First-principles data

Within r2SCAN energies of spin-polarised determinants, the negatively charged NV center with three back tin atoms in cubic SiC strained by (0%, 0%, −2%) is found to have an energy of the singlet state above the triplet of 0.17 eV.
the negatively charged NV center in diamond at a strain of (−1%, −1%, 0%) and a ¹³C abundance of 2.4% was studied in r2SCAN with broken-symmetry determinants, where its energy of the singlet state above the triplet equals 0.30 eV.